Calculated properties

Task: estimate the ωB97X-D3(BJ) result for gaseous InCl2(OSiH3)⁺ (doublet, cation of: dichloro(siloxo)indium) (remark: the ion is at best metastable).
Answer: distance from the In centre to the nearest ligand Cl atom 2.223 Å, maximum In–Cl distance (central atom to ligand) 2.424 Å, r(In-O) 1.958 Å, angle between two In–Cl bonds 123 °, smallest angle between In–Cl and In–O bonds at the same In atom 94 ° and θ_max(Cl–In–O) 142 °